Simulation summary

BaFeO6I in P312, neutral I interstitial, 27-atom cell
functional: r2SCAN
remark: not the ground state
net spin moment of the cell: 14 μB
largest spin moment on one atom: 3.944 μB

CoSn₈ in P6̄2m, hexagonal
functional: PBEsol
lowest optical phonon at the zone centre (negative if imaginary): 41.95 cm⁻¹

Al₈Mo₂Ti in Cm, monoclinic, W replacing Mo (next to 12 Al), 1 out of 10
functional: r2SCAN
density of states within about 0.4 eV of the Fermi level: 0.405 states/eV per atom

AlIn₂N₃ in P3̄m1, trigonal, (101̄0) surface plane, t_film = 10.9 Å
functional: r2SCAN+D3(BJ)
surface energy: 2.56 J/m²

Fe2Pt3 in Fdd2, (010) surface, 12.9 Å film
functional: EAM (force field)
remark: doubtful: the cells may differ in a second way, such as a distortion that only some of them made, so their differences needn't come from the stated change
surface energy: 2.64 J/m²

AgCo₂Cu in I4/mmm, tetragonal, neutral missing Ag atom, 36-atom cell, μ_i = μ_i(pure element)
functional: r2SCAN+rVV10
formation energy: 1.08 eV

Tl₃Yb, thin (111)-oriented layer, approx. thickness 8 Å, Pb instead of the outermost Tl
functional: HSE06
remark: 4f levels left out
calculated band gap: 0.00 eV

ordered Mg₀.₂₅Cd₀.₇₅Se₀.₅Te₀.₅ in Cm, monoclinic
functional: PET-OMat-S (machine-learned potential)
bulk modulus: 39 GPa

ordered Mg₀.₅Cd₀.₅Se₀.₅Te₀.₅ in R3m, rhombohedral, (112̄0) surface plane, t_film = 8.8 Å
functional: PBEsol
ionization energy: 5.70 eV

TiNbGe in I4/mmm, (001) surface, 14.2 Å film
functional: HSE06
work function: 3.58 eV

zinc-blende gallium antimonide in F4̄3m, cubic, Ta replacing Ga, 3.7% Ta doping
functional: r2SCAN
lattice constant a: 6.144 Å
mean distance from the doped site to its 4 nearest neighbours: 2.720 Å
change in volume per atom: 0.602 %

CrMnIrSi in F-43m, (110) surface, 8.2 Å film
functional: HSE06
remark: doubtful: it includes the strain energy of another functional's geometry
surface energy: 1.32 J/m²

Nb₃Te₂ in I4/mmm, tetragonal, I replacing Te, 1 out of 10
functional: BEEF-vdW
density of states within about 0.4 eV of the Fermi level: 0.585 states/eV per atom

CoIrSi₂Sr₂ in P4̄m2, tetragonal, neutral Ar interstitial, 24-atom cell, μ_i = μ_i(pure element)
functional: PBEsol
formation energy: 2.01 eV

Nb₂O₈TiZn in P2, monoclinic, Cd replacing Zn, 1 out of 4
functional: r2SCAN
lattice constant a: 4.722 Å
lattice constant b: 5.713 Å
lattice constant c: 4.991 Å
mean distance from the doped site to its 4 nearest neighbours: 2.189 Å
change in volume per atom: 1.598 %

Ag₂In₉Sr₃ in C2/m, monoclinic
functional: EV93
density of states within about 0.4 eV of the Fermi level: 0.293 states/eV per atom